DFT results

## BaCuCrTe3 (space group P21/m)
r2SCAN+rVV10 results
first moment of the normalized phonon density of states: 117 cm⁻¹
Debye temperature ΘD based on the mean phonon frequency ⟨ω⟩: 225 K
largest gap in the vibrational density of states (VDOS): 25 cm⁻¹
ZPE: 21.8 meV per atom
specific heat at constant volume at 298 K: 0.228 kJ/(kg K)

## Bi2FePd3O8 (space group P-1)
r2SCAN+U results
first moment of the normalized phonon density of states: 322 cm⁻¹
Debye temperature ΘD based on the mean phonon frequency ⟨ω⟩: 617 K
largest gap in the vibrational density of states (VDOS): 24 cm⁻¹
ZPE: 59.8 meV per atom
specific heat at constant volume at 298 K: 0.302 kJ/(kg K)

## ZrSn2Se4 (space group Pbam)
r2SCAN+rVV10 results
average vibrational frequency of the zirconium atoms: 136 cm⁻¹
average vibrational frequency of the tin atoms: 93 cm⁻¹
average vibrational frequency of the selenium atoms: 135 cm⁻¹

## Si2Te (space group Cmcm)
r2SCAN+rVV10 results
average vibrational frequency of the silicon atoms: 324 cm⁻¹
average vibrational frequency of the tellurium atoms: 97 cm⁻¹

## gamma-erbium disilicate
r2SCAN results
average vibrational frequency of the erbium atoms: 140 cm⁻¹
average vibrational frequency of the silicon atoms: 595 cm⁻¹
average vibrational frequency of the oxygen atoms: 495 cm⁻¹

## Ag6HfF12 (space group R-3)
r2SCAN results
average vibrational frequency of the silver atoms: 99 cm⁻¹
average vibrational frequency of the hafnium atoms: 150 cm⁻¹
average vibrational frequency of the fluorine atoms: 221 cm⁻¹

## NaTl3Cu4Te2O12 (space group C2/m)
r2SCAN results
average vibrational frequency of the sodium atoms: 186 cm⁻¹
average vibrational frequency of the thallium atoms: 47 cm⁻¹
average vibrational frequency of the copper atoms: 199 cm⁻¹
average vibrational frequency of the tellurium atoms: 241 cm⁻¹
average vibrational frequency of the oxygen atoms: 425 cm⁻¹

## CaRh2P2 (space group I4/mmm)
r2SCAN results
average vibrational frequency of the calcium atoms: 197 cm⁻¹
average vibrational frequency of the rhodium atoms: 149 cm⁻¹
average vibrational frequency of the phosphorus atoms: 284 cm⁻¹

## cobalt carbonate (CoCO3) (space group Pnma)
r2SCAN+U results
average vibrational frequency of the cobalt atoms: 197 cm⁻¹
average vibrational frequency of the carbon atoms: 1014 cm⁻¹
average vibrational frequency of the oxygen atoms: 536 cm⁻¹

## inverse trirutile Cr2MoO6
r2SCAN+U results
average vibrational frequency of the chromium atoms: 306 cm⁻¹
average vibrational frequency of the molybdenum atoms: 252 cm⁻¹
average vibrational frequency of the oxygen atoms: 471 cm⁻¹

## Ca2Sc2Si2O (space group I4/mmm)
r2SCAN results
average vibrational frequency of the calcium atoms: 163 cm⁻¹
average vibrational frequency of the scandium atoms: 223 cm⁻¹
average vibrational frequency of the silicon atoms: 239 cm⁻¹
average vibrational frequency of the oxygen atoms: 381 cm⁻¹

## SrHfTe3 (space group C2/m)
r2SCAN+rVV10 results
average vibrational frequency of the strontium atoms: 110 cm⁻¹
average vibrational frequency of the hafnium atoms: 94 cm⁻¹
average vibrational frequency of the tellurium atoms: 102 cm⁻¹

## MnVP2O7 (space group C2)
r2SCAN+U results
average vibrational frequency of the manganese atoms: 172 cm⁻¹
average vibrational frequency of the vanadium atoms: 248 cm⁻¹
average vibrational frequency of the phosphorus atoms: 645 cm⁻¹
average vibrational frequency of the oxygen atoms: 519 cm⁻¹

## rubidium tetracyanoplatinate (Rb2Pt(CN)4) (space group Imma)
r2SCAN results
average vibrational frequency of the rubidium atoms: 68 cm⁻¹
average vibrational frequency of the platinum atoms: 117 cm⁻¹
average vibrational frequency of the carbon atoms: 728 cm⁻¹
average vibrational frequency of the nitrogen atoms: 508 cm⁻¹

## magnesium metaborate (MgB2O4) (space group Pbcn)
r2SCAN results
average vibrational frequency of the magnesium atoms: 295 cm⁻¹
average vibrational frequency of the boron atoms: 912 cm⁻¹
average vibrational frequency of the oxygen atoms: 547 cm⁻¹

## Au2SnF8 (space group P-1)
r2SCAN+rVV10 results
average vibrational frequency of the gold atoms: 135 cm⁻¹
average vibrational frequency of the tin atoms: 208 cm⁻¹
average vibrational frequency of the fluorine atoms: 314 cm⁻¹

## brownmillerite-type Ca2MnGaO5 (space group Pnma)
r2SCAN+U results
first moment of the normalized phonon density of states: 327 cm⁻¹
Debye temperature ΘD based on the mean phonon frequency ⟨ω⟩: 627 K
largest gap in the vibrational density of states (VDOS): 21 cm⁻¹
ZPE: 60.8 meV per atom
specific heat at constant volume at 298 K: 0.629 kJ/(kg K)

## Ba3(BO3)As (space group P63/mmc)
r2SCAN results
average vibrational frequency of the barium atoms: 91 cm⁻¹
average vibrational frequency of the boron atoms: 867 cm⁻¹
average vibrational frequency of the arsenic atoms: 105 cm⁻¹
average vibrational frequency of the oxygen atoms: 427 cm⁻¹

## PbPa2O6 (space group P-3m1)
r2SCAN results
average vibrational frequency of the lead atoms: 69 cm⁻¹
average vibrational frequency of the protactinium atoms: 144 cm⁻¹
average vibrational frequency of the oxygen atoms: 368 cm⁻¹

## Bi2MgO4 (space group C2/m)
r2SCAN results
average vibrational frequency of the bismuth atoms: 109 cm⁻¹
average vibrational frequency of the magnesium atoms: 288 cm⁻¹
average vibrational frequency of the oxygen atoms: 380 cm⁻¹

## Sr3W2O9 (space group C2/c)
r2SCAN results
average vibrational frequency of the strontium atoms: 126 cm⁻¹
average vibrational frequency of the tungsten atoms: 196 cm⁻¹
average vibrational frequency of the oxygen atoms: 434 cm⁻¹

## LiCaUF8 (space group I-4)
r2SCAN+U results
average vibrational frequency of the lithium atoms: 374 cm⁻¹
average vibrational frequency of the calcium atoms: 220 cm⁻¹
average vibrational frequency of the uranium atoms: 138 cm⁻¹
average vibrational frequency of the fluorine atoms: 280 cm⁻¹

## PdF5 (space group C2/c)
r2SCAN+rVV10 results
average vibrational frequency of the palladium atoms: 270 cm⁻¹
average vibrational frequency of the fluorine atoms: 326 cm⁻¹

## Ca3As2P (space group P-62m)
r2SCAN+rVV10 results
average vibrational frequency of the calcium atoms: 183 cm⁻¹
average vibrational frequency of the arsenic atoms: 141 cm⁻¹
average vibrational frequency of the phosphorus atoms: 236 cm⁻¹

## Ca3Mn2Si3O12 (space group I41/a)
r2SCAN+U results
average vibrational frequency of the calcium atoms: 234 cm⁻¹
average vibrational frequency of the manganese atoms: 282 cm⁻¹
average vibrational frequency of the silicon atoms: 567 cm⁻¹
average vibrational frequency of the oxygen atoms: 485 cm⁻¹

## Ba(SCN)2 (space group C2/c)
r2SCAN results
average vibrational frequency of the barium atoms: 85 cm⁻¹
average vibrational frequency of the carbon atoms: 748 cm⁻¹
average vibrational frequency of the nitrogen atoms: 536 cm⁻¹
average vibrational frequency of the sulfur atoms: 217 cm⁻¹

## Pb6LaO7Br (space group Cmcm)
r2SCAN+rVV10 results
average vibrational frequency of the lead atoms: 91 cm⁻¹
average vibrational frequency of the lanthanum atoms: 122 cm⁻¹
average vibrational frequency of the oxygen atoms: 349 cm⁻¹
average vibrational frequency of the bromine atoms: 66 cm⁻¹

## Fe2Se3S (space group Pm)
r2SCAN results
average vibrational frequency of the iron atoms: 267 cm⁻¹
average vibrational frequency of the selenium atoms: 204 cm⁻¹
average vibrational frequency of the sulfur atoms: 302 cm⁻¹

## Gd6IrO12 (space group R-3)
r2SCAN results
average vibrational frequency of the gadolinium atoms: 138 cm⁻¹
average vibrational frequency of the iridium atoms: 196 cm⁻¹
average vibrational frequency of the oxygen atoms: 405 cm⁻¹

## HP-bismuth oxide
r2SCAN results
average vibrational frequency of the bismuth atoms: 104 cm⁻¹
average vibrational frequency of the oxygen atoms: 342 cm⁻¹

## AgCu(SeO4)2 (space group P-1)
r2SCAN results
average vibrational frequency of the silver atoms: 131 cm⁻¹
average vibrational frequency of the copper atoms: 195 cm⁻¹
average vibrational frequency of the selenium atoms: 324 cm⁻¹
average vibrational frequency of the oxygen atoms: 434 cm⁻¹

## KGd2CuS4 (space group Cmcm)
r2SCAN results
average vibrational frequency of the potassium atoms: 116 cm⁻¹
average vibrational frequency of the gadolinium atoms: 108 cm⁻¹
average vibrational frequency of the copper atoms: 118 cm⁻¹
average vibrational frequency of the sulfur atoms: 230 cm⁻¹